Simulation summary

Mg5 N8 Tc2 [Pm, No. 6], $\mathrm{Cu_{i}}$ / r²SCAN / net cell magnetic moment change ΔM for one added Cu atom: 0.99 Bohr magnetons